DFT results

Compound & Symmetry & Theory & Result & experiment \\
\hline
LaBiV₂O₈ & I-4, tetragonal & r²SCAN & density 6.11 g/cm³; energy above competing phases 12 meV/atom; cohesive energy 5.88 eV/atom & - \\
CsCuTe₂SeS & P2₁2₁2₁, orthorhombic & r²SCAN & density 4.72 g/cm³; energy above competing phases 48 meV/atom; cohesive energy 2.91 eV/atom & - \\
La₂Ti₄O₁₁ & R3c, rhombohedral & r²SCAN & density 5.58 g/cm³; energy above competing phases 71 meV/atom; cohesive energy 6.87 eV/atom & - \\
TbNi₄P₂ & P4₂/mnm, tetragonal & r²SCAN & density 8.48 g/cm³; energy above competing phases 12 meV/atom; states at Fermi level 0.71 per eV per atom & - \\
Zr₄Nb₄Ni & Cmc2₁, orthorhombic & r²SCAN & density 7.53 g/cm³; energy above competing phases 58 meV/atom; cohesive energy 5.95 eV/atom; states at Fermi level 1.14 per eV per atom & - \\
Cs₄Te₂Se₃S & Pm, monoclinic & r2SCAN+rVV10 & density 4.79 g/cm³; energy above competing phases 24 meV/atom; cohesive energy 2.95 eV/atom & - \\
ErPt₂ & Fd-3m, cubic & r²SCAN & density 16.87 g/cm³; energy above competing phases 58 meV/atom; states at Fermi level 0.53 per eV per atom & - \\
Ca₂Bi₂O₅ & P-1, triclinic & r²SCAN & density 6.43 g/cm³; energy above competing phases 7 meV/atom; cohesive energy 4.71 eV/atom & density = 6.468 g/cm³ (from XRD lattice parameters) \\